Calculated properties

1. Mo diffusion along the coincidence interface of Rh(111) with O-terminated α-quartz SiO2(0001), matched at 13:4 surface cells, rotated by 13.9°, SiO2 strained by -1.5% and -1.5%: RPBE (remark: the same calculation in r2SCAN missed its lab check; an idealized interface; metastable, as the host can rebuild around the defect; not relaxed in its magnetic state) segregation energy referenced to the solute's lowest-energy site in bulk Rh (negative values favor segregation) -1.30 eV
2. Co transport along the coincidence interface of Rh(111) with β-Si3N4(0001), matched at 25:3 surface cells, rotated by 30°, Si3N4 strained by 2% and 2%: r²SCAN (remark: this method missed its lab check; an idealized interface) segregation energy referenced to the solute's lowest-energy site in bulk Rh (negative values favor segregation) -0.33 eV
3. GB diffusion of F in the Σ5 (310)[001] symmetric tilt GB of fcc Rh: r²SCAN (remark: this method missed its lab check) segregation energy referenced to the solute's lowest-energy site in bulk Rh (negative values favor segregation) -1.50 eV
4. in-plane Mg diffusion at the Rh(111)/TiN(111) coincidence interface (N-terminated TiN), matched at 16:13 surface cells, rotated by 13.9°, TiN strained by -0.4% and -0.4%: GGA-PBEsol (remark: the same calculation in r2SCAN missed its lab check; an idealized interface) segregation energy referenced to the solute's lowest-energy site in bulk Rh (negative values favor segregation) -1.18 eV
5. interfacial diffusion of Ge at the Rh(111)/α-Al2O3(0001) coincidence interface with Al termination, matched at 3:1 surface cells, rotated by 30°, Al2O3 strained by -2.2% and -2.2%: RPBE (remark: the same calculation in r2SCAN missed its lab check; an idealized interface; the cell's two interfaces act on each other across the thin layer) segregation energy referenced to the solute's lowest-energy site in bulk Rh (negative values favor segregation) -0.30 eV